DFT results

* orthorhombic ordered Zr0.25Ti0.75Ni3 in Pnnm: r2SCAN meta-GGA magnetic moment 0.00 μ_B/atom
* hexagonal AsTeCl in P63mc: r2SCAN+rVV10 magnetic moment 0.00 μ_B/atom
* cubic MoSBr in F-43m: DFT (PBE) magnetic moment 0.00 μ_B/atom
* cubic Nb4Ni5Ga4 in P-43m: DFT (PBE) magnetic moment 0.00 μ_B/atom
* Rb2ReCl6 in Fm-3m: r2SCAN+rVV10 magnetic moment 0.00 μ_B/atom
* Cs2TlGdO4 in R-3m: r2SCAN meta-GGA magnetic moment 0.00 μ_B/atom
* monoclinic AgAl(SeO4)2 in C2/m: r2SCAN meta-GGA magnetic moment 0.00 μ_B/atom
* rhombohedral Cu2NiO4 in R3m: r2SCAN meta-GGA magnetic moment 0.00 μ_B/atom
* tetragonal BaAg2O2 in I41/amd: HSE06 hybrid DFT magnetic moment 0.00 μ_B/atom
* tetragonal LiSrSi3 in I4mm: r2SCAN meta-GGA magnetic moment 0.00 μ_B/atom
* CaPb2TeO6 in P21/c: DFT (PBE) magnetic moment 0.00 μ_B/atom
* YSc2NbN4 in I4/mmm: r2SCAN meta-GGA magnetic moment 0.00 μ_B/atom
* monoclinic GdMg8Cu in C2/m: r2SCAN meta-GGA (remark: the magnetic order is undecided) magnetic moment 0.78 μ_B/atom
* cubic Pa3Ge in Pm-3m: r2SCAN meta-GGA magnetic moment 0.00 μ_B/atom
* triclinic KRu3O6 in P-1: r2SCAN+rVV10 magnetic moment 0.00 μ_B/atom
* monoclinic Hg3PI3 in Pm: r2SCAN+rVV10 magnetic moment 0.00 μ_B/atom
* hexagonal GdTa2B6 in P63/mmc: r2SCAN meta-GGA magnetic moment 0.00 μ_B/atom
* Na3Cu2SiP3 in C2/m: r2SCAN+rVV10 magnetic moment 0.00 μ_B/atom
* Cu3Co2ScO8 in R-3m: r2SCAN meta-GGA magnetic moment 0.00 μ_B/atom
* orthorhombic Na2PdS2 in Immm: HSEsol magnetic moment 0.00 μ_B/atom
* hexagonal U2Hf in P6/mmm: r2SCAN meta-GGA magnetic moment 0.00 μ_B/atom
* orthorhombic caesium germanium chloride (CsGeCl3) in Cmc21: HSEsol magnetic moment 0.00 μ_B/atom
* OsZn in P-6m2: r2SCAN meta-GGA magnetic moment 0.00 μ_B/atom
* orthorhombic MgPt(CN)2 in Immm: r2SCAN meta-GGA magnetic moment 0.00 μ_B/atom